beta-UCdO₄, neutral oxygen vacancy (3-fold site), vs. pure elements, 24 atoms/cell | r2SCAN | energy of formation 3.8 eV
Ba4SbI5 (space group C2/m), (100) surface, 10.1 Å film | HSE06 | calculated direct gap Eg,dir 2.155 eV
In₃Al₄P₆As (space group Cm), neutral phosphorus vacancy (site 1 of 6), vs. pure elements, 42 atoms/cell | LDA (remark: doubtful: it includes the strain energy of another functional's geometry) | energy of formation 3.4 eV
AgCuNiSn(101̄0) (space group R3̄m), slab thickness = 5.0 Å | PET-OMat-S (machine-learned potential) | surface energy γ 0.8 J/m^2
K2NbCl2Br4 (space group C2/m), (001) surface, 11.8 Å film | PBEsol+DMFT | largest lasting magnetic moment of any d shell in the paramagnetic regime 0.936 μB | max. instantaneous d moment 1.640 μB
magnesium cyanamide (space group P6₃/mmc), substitutional gold on the magnesium site, site fraction 1/18 | MACE-MPA-0 (machine-learned potential) | ΔE_sub 5.2 eV
TaWMo2Ge4Si4 (space group Imm2) | r2SCAN | volume 14 A^3/atom
Hf₃Ta₄C₇ (space group C2/m), neutral tantalum vacancy (site 2 of 2), vs. pure elements, 42 atoms/cell | AM05 (remark: doubtful: it includes the strain energy of another functional's geometry) | energy of formation 5.1 eV
Lu₃In₅ (space group Cmmm) | PET-OMAD-S (machine-learned potential) | E_f -0.4 eV atom⁻¹
Zr₂TiNi(110) (space group P4mm), slab thickness = 4.4 Å | vdW-DF3-opt2 | average DOS within approximately ±0.2 eV of the Fermi level 1.299 states/eV per atom
Sc₃ZrGa₁₂ (space group P4/mmm), neutral gallium vacancy (site 2 of 5), vs. pure elements, 32 atoms/cell | PET-OMAD-S (machine-learned potential) | energy of formation 0.8 eV
ordered Sn₀.₁₂₅Ge₀.₂₅Si₀.₆₂₅ (space group I4̄2m) | optB88-vdW | hole effective mass (harmonic mean over directions) 0.135 m_e | median energy of optical transitions 3.318 eV
Mg₃RuRh₂Sn₃ (space group P6̄2m), neutral magnesium vacancy, 27 atoms/cell | r2SCAN | average DOS within approximately ±0.4 eV of the Fermi level 0.490 states/eV per atom
La₃Pd₂CuIn₃ (space group P31m), neutral indium vacancy, vs. pure elements, 27 atoms/cell | PET-OMAD-S (machine-learned potential) | energy of formation 1.5 eV
ordered Zr₀.₂₅Ti₀.₇₅N (space group I4/mmm) | LDA | average DOS within approximately ±0.4 eV of the Fermi level 0.439 states/eV per atom
Ir₄BiAs₃S₄ (space group R3) | HSE06 | calculated E_gap 2.0 eV
CoPdNi₃ (space group Cm) | PBEsol+DMFT | largest lasting magnetic moment of any d shell in the paramagnetic regime 1.575 μB | max. instantaneous d moment 1.867 μB | quasiparticle mass renormalization 3.384
Li₅NBr₂(010) (space group Immm), slab thickness = 9.0 Å | PBEsol | ionization energy 3.0 eV
Li3AgCd2Ge2Se6Te2 (space group P1) | PET-OMat-S (machine-learned potential) | polycrystalline shear wave velocity 1.739 km s⁻¹ | θD from the mean sound velocity 192.4 K
Mg2GeO4 (space group Fd-3m), Cd substituting for Mg, 1 in 16 | TM (remark: doubtful: it includes the strain energy of another functional's geometry) | ΔE_sub 4.3 eV
Pb5S3SeTe (space group Imm2), neutral Se interstitial, 30-atom cell, from the pure elements | r2SCAN+rVV10 | energy of formation 1.2 eV
Cr3Pd7 (space group C2/m), (010) surface, 7.7 Å film | PET-OMat-S (machine-learned potential) (remark: not the ground state) | surface energy γ 1.7 J/m^2
Zr2V3Ir (space group R-3m) | PBEsol | average DOS within approximately ±0.4 eV of the Fermi level 0.894 states/eV per atom | G_VRH 70.12 GPa | isotropic Young's modulus in the Voigt–Reuss–Hill (VRH) scheme 187.5 GPa | C11 268.5 GPa | C12 133.6 GPa | C13 155.9 GPa
LaCo₄B₄ (space group P4₂/n) | r2SCAN | average DOS within approximately ±0.4 eV of the Fermi level 0.508 states/eV per atom
Pb₂Cd₂S₃Te (space group P1), neutral cadmium-on-lead antisite (next to 5 S and 1 Te), vs. pure elements, 32 atoms/cell | vdW-DF-cx (remark: doubtful: it includes the strain energy of another functional's geometry) | energy of formation 0.2 eV
Ti5Sn3 (space group P63/mcm), Mn substituting for Sn, 1 in 12 | r2SCAN | length of lattice vector a 8.001 Å | unit cell dimension c 5.407 Å | mean dopant–neighbour distance over the 11 closest atoms 2.778 Å | volumetric strain based on volume per atom -1.403 %
ZrSn4S10 (space group C2/m), sheet, 2 layers | r2SCAN+D3(BJ)-ATM | CBM depth below vacuum 5.7 eV
InAlTe₃ (space group R3m), substitutional lead on the aluminum site, site fraction 1/7 | BEEF-vdW (remark: doubtful: the result may have an error that comes from the set-up or the analysis) | average DOS within approximately ±0.4 eV of the Fermi level 0.356 states/eV per atom
Cs₂CaCd₂S₄(010) (space group C2/m), slab thickness = 8.4 Å | MS1 | ionization energy 4.3 eV
VB₃(001) (space group C2/m), slab thickness = 11.0 Å | r2SCAN | average DOS within approximately ±0.2 eV of the Fermi level 0.453 states/eV per atom
Hf₅Pd₃(110) (space group P4/mmm), slab thickness = 11.4 Å | r2SCAN+SOC | average DOS within approximately ±0.2 eV of the Fermi level 0.779 states/eV per atom
germanium nitride (space group P31c), substitutional beryllium on the germanium site (site 2 of 2), site fraction 1/12 | WC (remark: doubtful: it includes the strain energy of another functional's geometry) | ΔE_sub 1.5 eV